Computed values

Q: What does PBE give for the (11-20) surface of Ga2AlAs2Sb [P3m1] (4.2 Å film)?
A: The mean NN distance is 2.474 Å, the separation of the film's two opposite outermost atomic planes is 2.974 Å and the closest atom–atom distance is 2.423 Å.

Q: What does LDA give for Ta substituting for Nb in NbMoS4 [P-6m2] (1 in 4) (remark: doubtful: it includes the strain energy of another functional's geometry)?
A: The substitutional energy is -0.1 eV.